* Pt2Ni5Ga2 in C2/m, (1 1 0) surface, film 13.5 angstroms in thickness: MACE-MPA-0 (machine-learned potential) surface energy 2.01 J/m2
* Ba3SrCa2 in P4/mmm, (1 1 0) surface, film 9.9 angstroms in thickness: r2SCAN meta-GGA surface energy 0.37 J/m2
* Fe2NiGa in I4/mmm, (1 0 0) surface, film 5.2 angstroms in thickness: PET-OMat-S (machine-learned potential) surface energy 2.03 J/m2
* Ir2Si in Fm-3m, (1 1 0) surface, film 11.9 angstroms in thickness: r2SCAN meta-GGA surface energy 2.23 J/m2
* In2SnS in I-42d, (1 1 0) surface, film 8.8 angstroms in thickness: MS0 (remark: doubtful: it includes the strain energy of another functional's geometry) surface energy 0.39 J/m2
* ThNiPb in F-43m, (1 1 0) surface, film 7.0 angstroms in thickness: r²SCAN+rVV10 surface energy 1.58 J/m2
* Pd6Sn2Si in P-62m, (10-10) surface, film 6.0 angstroms in thickness: HSE06 hybrid DFT (remark: doubtful: it includes the strain energy of another functional's geometry) surface energy 1.29 J/m2
* EuGe2-type barium silicide, (11-20) surface, film 10.1 angstroms in thickness: r2SCAN meta-GGA surface energy 0.48 J/m2
* MgHfAs2 in R3m, (11-20) surface, film 5.7 angstroms in thickness: BEEF-vdW (remark: doubtful: it includes the strain energy of another functional's geometry) surface energy 1.11 J/m2
* USiSe in I4/mmm, (1 0 0) surface, film 5.8 angstroms in thickness: DFT-LDA (remark: doubtful: it includes the strain energy of another functional's geometry) surface energy 1.64 J/m2
* CdSn4Te5 in I4/mmm, (1 1 0) surface, film 9.4 angstroms in thickness: BEEF-vdW (remark: doubtful: it includes the strain energy of another functional's geometry) surface energy 0.26 J/m2
* Na3Sr3Sb2Bi in P-62m, (10-10) surface, film 14.2 angstroms in thickness: HSE06 hybrid DFT surface energy 0.62 J/m2
* SrPtAs in I4_1md, (1 1 0) surface, film 13.6 angstroms in thickness: DFT (PBEsol) surface energy 0.87 J/m2
* TiMoGe4 in F222, (1 1 0) surface, film 8.5 angstroms in thickness: DFT (PBEsol) surface energy 1.78 J/m2
* K2TlCl3 in Immm, (001) surface, 13.3 Å film: rVV10+SOC surface energy 0.37 J/m2
* Na3AuO2 in P4_2/mnm, (1 0 0) surface, film 14.5 angstroms in thickness: r²SCAN+D3(BJ)-ATM surface energy 0.71 J/m2
* Bi3SbTe6 in P21/m, (010) surface, 6.5 Å film: HISS (remark: doubtful: it includes the strain energy of another functional's geometry) surface energy 0.36 J/m2
* Ba5AgZn4 in P4/mmm, (1 0 1) surface, film 11.8 angstroms in thickness: optB88-vdW (remark: doubtful: it includes the strain energy of another functional's geometry) surface energy 0.97 J/m2
* FePd5Cu6 in Immm, (0 0 1) surface, film 17.2 angstroms in thickness: MACE-MPA-0 (machine-learned potential) surface energy 1.33 J/m2
* Rb4KF5 in I4/mmm, (1 0 0) surface, film 7.9 angstroms in thickness: SevenNet-l3i5+D3(BJ) (machine-learned potential) surface energy 0.51 J/m2
* rubidium tetrabromoaurate(III) in P2_1/c, (0 0 1) surface, film 13.1 angstroms in thickness: HSE06 hybrid DFT surface energy 0.05 J/m2
* Ru5Ir6Co in Immm, (0 0 1) surface, film 11.3 angstroms in thickness: PET-OMat-S (machine-learned potential) surface energy 3.07 J/m2
* PdZrAs2 in P4/nmm, (100) surface, 7.7 Å film: r2SCAN meta-GGA surface energy 1.28 J/m2
* MgLa2 in Cmcm, (0 0 1) surface, film 14.3 angstroms in thickness: DFT (PBEsol) (remark: doubtful: the cells may differ in a second way, such as a distortion that only some of them made, so their differences needn't come from the stated change) surface energy 0.84 J/m2
* PbHg4Se5 in Imm2, (1 0 0) surface, film 4.4 angstroms in thickness: DFT-LDA (remark: doubtful: it includes the strain energy of another functional's geometry) surface energy 0.35 J/m2
* Pd6Ge2As in P-62m, (10-10) surface, film 5.9 angstroms in thickness: r²SCAN+rVV10 surface energy 1.71 J/m2
* MgOsO4 in Cmmm, (010) surface, 9.7 Å film: HSE06 hybrid DFT (remark: doubtful: it includes the strain energy of another functional's geometry) surface energy 0.77 J/m2
* distrontium silicide in Pnma, (1 1 0) surface, film 8.6 angstroms in thickness: DFT (PBEsol) surface energy 0.65 J/m2
* LaYCu2 in Fm-3m, (110) surface, 9.9 Å film: HSE06 hybrid DFT (remark: doubtful: it includes the strain energy of another functional's geometry) surface energy 0.91 J/m2
* VMo11 in Immm, (0 0 1) surface, film 19.8 angstroms in thickness: HSEsol (remark: doubtful: it includes the strain energy of another functional's geometry) surface energy 3.44 J/m2
* Ti3WRu2 in P4/mmm, (1 1 0) surface, film 4.3 angstroms in thickness: r2SCAN meta-GGA surface energy 2.56 J/m2
* IrPt2 in P-3m1, (10-10) surface, 7.2 Å film: MS0 (remark: doubtful: it includes the strain energy of another functional's geometry) surface energy 2.31 J/m2